Calculated properties

DFT (r2SCAN) predicts that tetragonal yttrium orthoniobate (+2% biaxial strain in the (001) plane, other dimensions held) has a mean NN distance of 1.966 Å, a minimum first-shell distance around O of 1.881 Å and a maximum first-shell bond length around oxygen of 1.881 Å. DFT-PBEsol predicts that GdAg2In [Fm-3m] (+2.25% shear strain between [110] and [001]) has a mean NN distance of 2.957 Å, a minimum first-shell distance around Gd of 2.983 Å and a maximum first-shell bond length around gadolinium of 3.010 Å. hybrid DFT (HSE06) gives tristrontium tungstate [C2/m] (+2% biaxial strain in the (010) plane, other dimensions held) a mean NN distance of 2.109 Å, a minimum first-shell distance around W of 1.935 Å and a maximum first-shell bond length around tungsten of 1.938 Å. DFT (r2SCAN) predicts that Hf2LiNi3Al2 [P3m1] (on the lattice of Hf2PdNi3Al2) has a mean NN distance of 2.501 Å and a ⟨dNN⟩ (Li site, 11-fold coordination) of 2.694 Å. DFT-PBEsol gives La2TaNbO8 [C2] (-2.25% biaxial strain in the (100) plane, other dimensions held) a mean NN distance of 1.968 Å, a minimum first-shell distance around O of 1.848 Å and a maximum first-shell bond length around oxygen of 1.928 Å. DFT-PBEsol gives barium manganese osmium oxide (BaMnOsO6) [P312] (spins up-up-down) a mean NN distance of 1.973 Å. DFT (r2SCAN) gives BeHgSe4Si [I-4] (on the lattice of BeHgGeSe4) a mean NN distance of 2.337 Å and a ⟨dNN⟩ (Si site, 4-fold coordination) of 2.300 Å. DFT (r2SCAN) gives Cd2SSe [P3m1] (+3.38% shear strain between [11-20] and [1-100]) a mean NN distance of 2.584 Å, a minimum first-shell distance around S of 2.550 Å and a maximum first-shell bond length around sulfur of 2.580 Å. r²SCAN+D3(BJ) predicts that Ti3SSe3Te2 [P3m1] (on the lattice of Zr3SSe3Te2) has a mean NN distance of 2.621 Å and a ⟨dNN⟩ (Ti site, 6-fold coordination) of 2.658 Å. DFT (r2SCAN) gives C3N2Ti6 [C2/m] (-3% biaxial strain in the (010) plane, other dimensions held) a mean NN distance of 2.035 Å, a minimum first-shell distance around C of 2.002 Å and a maximum first-shell bond length around carbon of 2.147 Å. DFT (r2SCAN) predicts that barium niobium sulfide (BaNbS3) [Pm-3m] (+1.5% biaxial strain in the (001) plane, other dimensions held) has a mean NN distance of 2.660 Å, a minimum first-shell distance around S of 2.439 Å and a maximum first-shell bond length around sulfur of 2.475 Å. DFT (r2SCAN) predicts that BaCaN4 [C2] (+1.5% shear strain between [001] and [010]) has a mean NN distance of 1.644 Å, a minimum first-shell distance around Ba of 2.595 Å and a maximum first-shell bond length around barium of 3.021 Å. DFT (r2SCAN) gives zinc silicon diarsenide [I-42d] (on the lattice of SnSiAs2) a mean NN distance of 2.546 Å and a ⟨dNN⟩ (Zn site, 4-fold coordination) of 2.804 Å. DFT (r2SCAN) predicts that LaOS2Sc [P4/nmm] (on the lattice of LaScOSe2) has a mean NN distance of 2.458 Å and an average S-site bond length (first coordination sphere) of 2.762 Å. DFT-PBEsol gives the Zr-Ir-Co compound Zr3IrCo2 [P-3m1] (on the lattice of Ti3IrCo2) a mean NN distance of 2.525 Å and an average Zr-site bond length (first coordination sphere) of 2.723 Å. DFT (r2SCAN) gives barium scandium nitride (Ba7Sc3N2) [I4/mmm] (on the lattice of Ba7Bi3N2) a mean NN distance of 2.820 Å and an average Sc-site bond length (first coordination sphere) of 3.944 Å. DFT (r2SCAN) gives cesium magnesium cadmium phosphide (CsMg3CdP3) [Pmm2] (on the lattice of CsMg3CdAs3) a mean NN distance of 2.772 Å and an average P-site bond length (first coordination sphere) of 2.674 Å. r²SCAN+rVV10 gives B3InN2P2 [Pmm2] (+3% biaxial strain in the (010) plane, other dimensions held) a mean NN distance of 1.756 Å, a minimum first-shell distance around N of 1.414 Å and a maximum first-shell bond length around nitrogen of 1.745 Å. DFT-PBEsol gives titanium selenide (Ti3Se4) [C2/m] (+1.2% shear strain between [010] and [001]) a mean NN distance of 2.537 Å, a minimum first-shell distance around Se of 2.515 Å and a maximum first-shell bond length around selenium of 2.716 Å. hybrid DFT (HSE06) predicts that scandium yttrium aluminum nitride (Sc2YAlN4) [P4mm] (on the lattice of Sc2InAlN4) has a mean NN distance of 2.100 Å and a ⟨dNN⟩ (Y site, 6-fold coordination) of 2.256 Å. DFT-PBEsol predicts that FeSnAl [I4mm] (on the lattice of FeGaAl) has a mean NN distance of 2.459 Å and a ⟨dNN⟩ (Sn site, 14-fold coordination) of 2.742 Å. r²SCAN+D3(BJ) gives PtSe3TaTe [Cm] (+2% biaxial strain in the (100) plane, other dimensions held) a mean NN distance of 2.551 Å, a minimum first-shell distance around Ta of 2.450 Å and a maximum first-shell bond length around tantalum of 3.181 Å. hybrid DFT (HSE06) gives magnesium indate [Cmce] (on the lattice of MgLa2O4) a mean NN distance of 2.111 Å and a ⟨dNN⟩ (In site, 8-fold coordination) of 2.649 Å. hybrid DFT (HSE06) predicts that Bi3SbTe3 [P21/m] (on the lattice of Bi3SbSe3) has a mean NN distance of 2.960 Å and an average Te-site bond length (first coordination sphere) of 3.106 Å.